Y2Rh3Ge (space group R-3m, no. 166) (at the r2SCAN equilibrium geometry) was studied in LAK, where its mean Fermi velocity equals 5.22 ×10⁵ m/s.
An O atom (bonded to 1 Ga and 2 Zn; 3.83 Å from the defect) at an O vacancy (charge 0; the missing O was bonded to 4 Zn; nearest metals Zn at 1.6 Å, Zn at 1.7 Å, Zn at 1.7 Å, Zn at 1.9 Å and Zn at 3.7 Å) in non-crystalline Ga-Zn oxide of metal composition Ga:Zn = 1:5 was studied in LAK on r2SCAN geometries (remark: such values missed their lab check; a learned potential made the glass), where its quadrupole coupling C_Q of ¹⁷O equals -4.02 MHz.
Within rev-vdW-DF2//r2SCAN+rVV10, Br/RuAl(110) with 1.0 Br atoms nm⁻² adsorbed on the originally clean surface (1.00 nm² supercell) (remark: r2SCAN+rVV10 missed its lab check on level shifts; r2SCAN+rVV10's magnetism here may be an artefact) is found to have a work function of 4.98 eV and a change in work function from the unmodified surface of 0.05 eV.
Within r2SCAN+rVV10, polar Pca2₁ Hf0.5Zr0.5O2 containing Al on 12.5% of cation sites together with compensating O-site vacancies on 3.12% of O sites (film orientation (001), 0% biaxial strain, Hf14Zr14Al4O62 simulation cell, one quasi-random structure) (remark: a more distorted form of the stress-free polar phase is lower) is found to have an effective coordination number of Al of 5.1, a mean bond length of Al of 1.903 Å, an effective coordination number of Hf of 6.3, a mean bond length of Hf of 2.112 Å, an effective coordination number of Zr of 6.4 and a mean bond length of Zr of 2.132 Å.
the gas-phase dissociative electron attachment e⁻ + SiH2(iPr) → SiH2⁻ + iPr was studied in CCSD(T)//ωB97X-D3(BJ) (remark: not checked against measurements), where its thermochemical threshold energy at 0 K equals 1.37 eV.
Within RPA+rSE@PBEsol//r2SCAN+rVV10, SiH4 adsorbed on aminated monoclinic HfO2(001), with 3.8 bridging NH2 and 3.8 bridging OH per nm² (coverage 0.95 per nm², intact) (remark: not checked against measurements; the surface is metastable, as it has a lower form) is found to have an adsorption energy (negative if bound) of -0.33 eV.
Within r²SCAN, an O atom (bonded to 3 In and 1 Zn at 1.97 to 2.23 Å) in amorphous oxide with a metal composition of In:Ga:Zn = 3:1:2 (quenched, defect-free, sample ID 4) (remark: such values missed their lab check; a learned potential made the glass) is found to have a quadrupole coupling C_Q of ¹⁷O of 1.38 MHz and a field-gradient asymmetry η of 0.51.
The band of the C-H stretch of CH3 bonded to N (the 3rd highest in wavenumber of 3 such; 3 modes per cell) at the reacting site after the step N-H* + SiMe2(NMe2)2 → N-SiMe(NMe2)2* + CH4 on (0001) surface of β-Si3N4 bearing 6.0 NH2 and 6.0 NH per square nanometer (1.5 nm² surface cell) was studied in r2SCAN+rVV10 (remark: not checked against measurements; the product may have lower forms), where its infrared intensity (per cell, field normal to the surface) equals 120 km/mol.
Within HSE06 (relaxed in HSE06), Cl on O's site in amorphous In-Ga oxide (In:Ga = 2:1) (mean over sites) (remark: a learned potential made the glass; not checked against measurements; only 4 of 8 sites gave a value; the sites that gave a value needn't be typical) is found to have a reaction energy of filling the O vacancy (negative if favourable) (from ½Cl2, charge 0 when empty and +1 when filled, Fermi level at the conduction band minimum) of -1.76 eV.
A Zr atom (bonded to 6 O at 1.99 to 2.43 Å and 1 Pt at 3.26 Å; 2.9 Å into the amorphous ZrO2 from the electrode's outer plane) in a stack of amorphous ZrO2 film between (111)-oriented platinum electrodes was studied in PBEsol ΔSCF on r2SCAN geometries (remark: atoms' shifts narrowly missed their lab check; one small model of the interface; the oxide's binding energies are probably too high), where its difference of the Zr 3d binding energy from that of gaseous ZrF4 (the solid's counted from the Fermi level, and the gas's from the vacuum level) equals -10.05 eV.
Within r2SCAN + spin-orbit coupling + a Boltzmann size-effect model, L12 PdCu3 (space group Pm-3m) (averaged over orientations, single crystal with fully diffuse surfaces) (remark: not checked against measurements; its bulk resistivity comes from a calculation that missed its lab check) is found to have a thin-film resistivity at 295 K (5 nm thick) of 10.1 μΩ cm, a thin-film resistivity at 295 K (10 nm thick) of 6.77 μΩ cm, a thin-film resistivity at 295 K (20 nm thick) of 4.88 μΩ cm and a thin-film resistivity at 295 K (50 nm thick) of 3.62 μΩ cm.
Within r²SCAN, LiSnS2 (space group R-3m, no. 166) (at the r2SCAN equilibrium geometry) (remark: the lattice has imaginary phonons at 295 K in one or more functionals) is found to have a mean Fermi velocity of 5.20 ×10⁵ m/s.